First-principles data

compound & case & method & internuclear distance of the scissile Si–N bond to the leaving group [Å] \\
\hline
fifth intermediate in the aqueous cleavage of the Si-N bond of Si(NH2)2(OH)-NHSiH3 (a cluster model of silicon nitride) by acid hydrolysis with H3O⁺ & 6 further explicit waters, etchant at 1 mol/L, associative path; at this point: adduct & B3LYP-D4/C-PCM & 1.863 \\
intermediate 1 for Si-N scission in SiF3-NHSiH3 (Si3N4 cluster model) by aqueous HF2⁻ & 2 further explicit waters, etchant at 1 mol/L, associative path; at this point: adduct & B3LYP-D4/C-PCM & 1.729 \\